[r2SCAN+rVV10] one ruthenium atom on an unsupported 1T-PtSe2 monolayer with two selenium vacancies, one on each side, at the closest possible distance, adsorbed state, 46-atom supercell of the sheet: absolute HOMO level on the vacuum scale, atom side = -5.12 eV, lowest unoccupied eigenvalue aligned to the electrostatic vacuum potential on the atom's side = -4.68 eV
[HSE06 on r2SCAN+rVV10 geometries] a bilayer of α-In2Se3-type Ga2Se3 (fourfold side down) in AbBcA CaAbC stacking, sites lettered from the bottom, anions in capitals (remark: not checked against measurements): calculated electronic band gap = 0.59 eV
[r2SCAN+rVV10//rev-vdW-DF2] dissociation of adsorbed CH3CCH into adsorbed CH3CC and adsorbed H on the Ru/Si-terminated (110) surface of CsCl-type RuSi (remark: the same calculation in rev-vdW-DF2 missed its lab check): reaction barrier measured from the adsorbed reactant = 0.91 eV, Ea,app (from the gas-phase reactant) = -0.98 eV
[r²SCAN] Cu solute at the (11-21)[1-100] symmetrical tilt grain boundary in hcp Ru, solute at its minimum-energy site, area per solute 0.84 nm²: shortest Cu-Ru distance from the solute = 2.52 Å, QTAIM charge of the Cu solute = 0.06 e, Voronoi polyhedral volume of the Cu solute atom = 13.7 Å3
[scalar-relativistic MP2] an isolated pair of neutral Zn and La atoms, lowest electronic state found, relative to the separate atoms (remark: not checked against measurements): interatomic potential energy U(r) at r = 0.9 Å = 277.3 eV, interatomic potential energy U(r) at r = 1 Å = 172.2 eV, interatomic potential energy U(r) at r = 1.1 Å = 111.0 eV, interatomic potential energy U(r) at r = 1.2 Å = 73.45 eV, interatomic potential energy U(r) at r = 1.3 Å = 49.35 eV, interatomic potential energy U(r) at r = 1.4 Å = 33.41 eV
[transition-state theory on ωB97M-V//r2SCAN+rVV10] amorphous SiO2 with 4.1 OH per nm², reaction O-H* + Si(NCO)4 → O-Si(NCO)3* + HNCO, 1.45 nm² cell, gas at 10 Pa (remark: not checked against measurements; one patch of a glass that a learned potential made; the slab has a lower form): EA (Arrhenius) for volatile product desorption at 250 °C = 0.46 eV, common logarithm of k_des in s⁻¹ for the volatile product at 250 °C = 12.4
[r2SCAN+rVV10] acetic acid adsorbed on chlorinated rutile TiO2(110), with 2.6 terminal Cl and 2.6 bridging Cl per nm², adsorbed as the whole molecule, 0.87 per square nanometre: total Bader charge summed over the adsorbate atoms, net of nuclear charge = 0.06 e, vacuum-level change caused by the adsorbate = -0.95 eV
[HSE06] GaN(0001)–Al2SiO5 interface structure, O atom (bonded to 2 Si at 1.62 to 1.64 Å with an angle of 145°; 1.1 Å into the amorphous Al2SiO5 from the interface at the N face (000-1) of GaN) in a stack (remark: one small model of the interface): IAO-derived net atomic charge q(O) in the ground state = -0.90 e
[LAK on r2SCAN geometries] amorphous indium gallium zinc oxide with an atomic ratio of In:Ga:Zn = 3:1:2, Zn atom (bonded to 4 O; 3.64 Å from the defect) at an O vacancy (charge +2; the missing O was bonded to 1 In, 1 Ga and 2 Zn; nearest metals Zn at 2.0 Å, Zn at 2.3 Å, In at 2.6 Å, Ga at 2.6 Å and In at 3.3 Å) (remark: such values missed their lab check; a learned potential made the glass): ⁶⁷Zn quadrupolar coupling constant C_Q = -6.1 MHz
[GGA-PBEsol] zincblende indium phosphide, substitutional C on the P site, charge state -1: direction-independent on-site spring constant k of carbon = 12.4 eV/Å²
[B2GP-PLYP-D3(BJ)//ωB97X-D3(BJ)] gas-phase dissociative ionization e⁻ + Ru(allyl)Cl(CO)3 → Ru(allyl)Cl(CO)2⁺ + CO + 2 e⁻ (remark: not checked against measurements): thermodynamic energy threshold E_thr at 0 K = 10.00 eV
[r2SCAN+rVV10 with HSE06 band edges] 2H-WSe2 [P63/mmc], Na on W's site, in the growth that favours it most, with chemical potentials relative to the elements of -2 eV for Na and -1.8 eV for W (remark: an unsure finite-size correction; not checked against measurements): formation energy (charge -4, Fermi level at VBM) = 8.98 eV
[rev-vdW-DF2] the reaction MoOF2* → MoF2* + O* on Mo(110) (remark: the saddle has no imaginary mode on a rigid slab; the barrier may be too low, as DFT didn't follow the whole path): stretched Mo-O bond length in the TS geometry (bond breaking) = 2.72 Å, total net Bader charge of the adsorbed species in the TS geometry = -1.42 e, zero-point vibrational energy correction to the forward reaction barrier = -0.01 eV
[RPBE//r2SCAN+rVV10] NH2/NH-terminated β-Si3N4(0001) (6.0 NH2/nm², 6.0 NH/nm²), etch step (*N)2(*NH)SiBr + HF(g) + H2O(g) → (*N)2SiBrF···*NH2 + H2O(g) (HF adding across the Si-N back bond (to *NH), with H2O as the proton's relay), lateral cell size: 1.50 nm² (remark: r2SCAN+rVV10 missed its lab check on barriers): activation barrier relative to the adsorbed reactants = 1.70 eV, transition state energy ETS referenced to the free reactants = 1.21 eV
[r2SCAN ΔSCF on r2SCAN+rVV10 geometries] a-Al2O3 with OH coverage of 7.2 nm⁻², Al atom (bonded to C and 2 Cl, and to O of the surface) of intact adsorbed AlMeCl2, surface coverage 0.90 nm⁻² (remark: its lab check passed, but had no case like this; one small patch, and a learned potential made the glass; the surface is metastable, as it has a lower form): Al 2p3/2 core-level shift with respect to the substrate line = 0.35 eV, Al 2p3/2 XPS shift due to initial-state effects, measured from the substrate's own peak = 0.21 eV, ΔBE_final(Al 2p3/2) vs. substrate peak = 0.14 eV
[r²SCAN] reduced-density amorphous InGaZnO4 (ρ = 4.75 g cm⁻³), Ga atom (neighbours O at 1.79, 1.82, 1.83 and 1.96 Å; nearest metal Zn at 3.17 Å; 2.59 Å from the defect) at interstitial H (charge +1; as a hydroxyl; nearest metals Zn at 2.5 Å, In at 2.6 Å, Ga at 2.6 Å, Zn at 2.6 Å and Zn at 2.8 Å) (remark: not checked against measurements; a learned potential made the glass; includes a lasting rearrangement of the glass; without the cell's charged background, about 0.2 eV higher per unit of positive charge; with the core hole its sign may differ): initial-state contribution to the Ga 1s binding energy shift from the average over Ga atoms in the defect-free film = -0.08 eV, Ga 1s binding energy shift in the initial-state approximation, relative to the same atom without the defect = -0.34 eV
[r2SCAN+rVV10] otherwise H-terminated Si(110), reaction Ge2H6(g) → Ge2H5* + H* (dissociative adsorption) at two top atoms that surface each other across a trough (bare Si and bare Si), 1.25 nm² simulation cell (remark: not checked against measurements): E_ads before reaction (negative = bound) = -0.31 eV, reaction energy from separated reactants to product = -2.64 eV
[HSE06 on r2SCAN+rVV10 geometries] monoclinic (P21/c) HfO2 with Ni on 9.38% of the cation sites and compensating vacancies on 4.69% of the O sites, stress-free, one quasi-random Hf29Ni3O61 cell (remark: not checked against measurements): E_HOMO − E_HOMO(polar Pca2_1 phase), anion-aligned = -0.12 eV, conduction band minimum relative to that of the polar Pca21 phase (aligned at the anions) = 0.14 eV
[binary-encounter-Bethe (BEB) theory on Hartree-Fock orbitals with an ωB97M-V threshold] gaseous TiOF, name: fluorooxotitanium (remark: not checked against measurements; its ionization threshold is unsure; Hartree-Fock's electronic state may differ from DFT's): total ionisation cross section σ_ion for 10 eV electrons = 0.0722 Å², total ionisation cross section σ_ion for 12 eV electrons = 0.195 Å², total ionisation cross section σ_ion for 15 eV electrons = 0.780 Å², total ionisation cross section σ_ion for 20 eV electrons = 1.96 Å², total ionisation cross section σ_ion for 30 eV electrons = 3.70 Å², total ionisation cross section σ_ion for 50 eV electrons = 5.31 Å²
[GGA-PBEsol] Ga2S3 monolayer in the α-In2Se3 structural family, uniform polarization reversal at fixed lattice (remark: not checked against measurements): switching barrier = 119.91 meV per 5-atom cell
[PBEsol (partly with r2SCAN force constants) + T-matrix and Boltzmann transport] wurtzite GaN [P63mc], S on N's site, charge +1, no free-carrier scattering, 1e20 defects/cm³ (remark: the same calculation in r2SCAN missed its lab check on dopants that give free carriers; the defect's scattering is probably a little low): defect contribution to the mean phonon scattering rate at 1 THz = 0.023 ns⁻¹, defect contribution to the mean phonon scattering rate at 1.5 THz = 0.15 ns⁻¹, defect contribution to the mean phonon scattering rate at 2 THz = 0.64 ns⁻¹, defect contribution to the mean phonon scattering rate at 3 THz = 11 ns⁻¹, defect contribution to the mean phonon scattering rate at 4 THz = 76 ns⁻¹, defect contribution to the mean phonon scattering rate at 6 THz = 37 ns⁻¹
[r2SCAN on r2SCAN+rVV10 geometries] w-Ga0.917B0.083N with a 180° domain wall on (10-10), zigzag IDB*, single disorder realization, 216 sites (remark: not checked against measurements): domain wall formation energy per unit area = 320 mJ/m², mean Eb for domain wall motion by one step, wall kept flat = 542 mJ/m²
[r2SCAN+rVV10] bare CoSi2(111), ending in a Si-Co-Si trilayer, Cl atom (in Cl2W; bonded to W, and to Si of the surface) of reacted WCl5 (split into Cl2W (on Co and Si), 2 × Cl (on Si) and Cl (on Co and Si)), coverage 0.91 per nm² (remark: other products may be lower): length of the Cl–W bond = 2.61 Å, adsorbate–surface Cl–Si bond length = 2.20 Å, height z (z = 0 at the top heavy atom of the adsorbate-free surface) = 2.3 Å
[B2GP-PLYP-D3(BJ)//ωB97X-D3(BJ)] electron-induced heterolytic dissociation Ru(CO)2(PF3) → Ru(CO)(PF3)⁻ + CO⁺ in the gas phase (remark: not checked against measurements): thermodynamic energy threshold E_thr at 0 K = 14.16 eV
[scalar-relativistic r2SCAN] isolated neutral Kr–Re diatomic system, lowest-energy state found, with respect to the isolated atoms (remark: not checked against measurements): interatomic potential energy U(r) at r = 0.35 Å = 9190.3 eV, interatomic potential energy U(r) at r = 0.4 Å = 6302.1 eV, interatomic potential energy U(r) at r = 0.45 Å = 4448.8 eV, interatomic potential energy U(r) at r = 0.5 Å = 3177.4 eV, interatomic potential energy U(r) at r = 0.6 Å = 1665.4 eV, interatomic potential energy U(r) at r = 0.7 Å = 942.0 eV
[HSE06 (partly with r2SCAN force constants) + T-matrix and Boltzmann transport] zincblende gallium antimonide, substitutional P on the Sb site, neutral defects, 1 × 10²⁰ cm⁻³, 300 K, RTA (remark: the same calculation in r2SCAN missed its lab check): frequency at which the cumulative κL reaches 50% of its total = 1.1 THz, phonon mean free path at 50% cumulative thermal conductivity = 660 nm
[harmonic transition-state theory on rev-vdW-DF2] MoO(OH)Cl* decomposition to Mo(OH)Cl* + O* over Mo/N-terminated β-Mo2N(001) (remark: this method missed its lab check on barriers): log10 of the rate constant of the forward reaction in s⁻¹ at 200 °C = -0.4, log10 of the rate constant of the forward reaction in s⁻¹ at 300 °C = 1.9, log10 of the rate constant of the forward reaction in s⁻¹ at 400 °C = 3.4, lg(k_rev/s⁻¹) at 300 °C, site-normalised, unit coverages = 7.9
[r²SCAN] Co-decorated Σ9 (221)[1-10] symmetric tilt grain boundary in fcc Cu, replacing Cu, 1.3 solute atoms per nm² (remark: the solute's site lies off the boundary plane): d_min(Co-Cu) = 2.46 Å, dilation normal to the GB plane relative to the clean GB = 0.00 Å
[GGA-PBEsol] orthorhombic (oIII, Pca2_1) HfO2 with 1.56% of its oxygen sites left vacant without charge compensation, (111) film under +2% biaxial epitaxial strain, Hf32O63 cell (remark: not checked against measurements): one third of the trace of the static dielectric tensor at fixed strain = 24.7, out-of-plane static relative permittivity of the film, strain-clamped = 23.0, ⟨ε∞⟩ = 5.32, clamped static relative permittivity along a (long axis) = 21.4, constant-strain static dielectric constant, b-axis component = 27.4, static k value along the polar c axis at fixed strain = 25.3
[B3LYP-D4/C-PCM] second transition state for hydrolysis of the Ge–Sn bond in the GeSn cluster model Ge(OH)3-SnH3 in water, 3 further explicit waters, in pure water, associative path; at this point: Ge-Sn breaks: internuclear distance of the scissile Ge–Sn bond to the leaving group = 3.569 Å, magnitude of the imaginary frequency ν‡ = 45 1/cm
[GGA-PBEsol] polar orthorhombic (Pca21) Hf0.5Zr0.5O2 with Ce on 12.5% of the cation sites, zero stress, one Hf14Zr14Ce4O64 special quasirandom structure (SQS): a-axis length = 5.277 Å, lattice parameter b = 5.087 Å, lattice constant c = 5.116 Å
[B3LYP-D4/C-PCM] the first transition state in the aqueous cleavage of the Sc-O bond of Sc(OH)F(H2O)-OSc(OH)2(H2O) (a cluster model of Sc2O3) by HF, 3 further explicit waters, etchant at 1 mol/L, a path on which the metal first binds the new group; at this point: Sc-F forms: internuclear distance of the scissile Sc–O bond to the leaving group = 2.093 Å, magnitude of the imaginary frequency ν‡ = 127 1/cm, r(Sc–F, forming) = 2.738 Å, attack angle relative to the bond to the leaving group = 137 degrees